Simulation summary

r2SCAN+rVV10//rev-vdW-DF2 gives the reaction CH3C(O)CHCCHC* + O* → CH2C(O)CHCCHC* + OH* on Ru(0001) (remark: the same calculation in rev-vdW-DF2 missed its lab check; the barrier may be too low, as DFT didn't follow the whole path) an activation energy E_a (reference: reactants adsorbed separately) of 1.69 eV.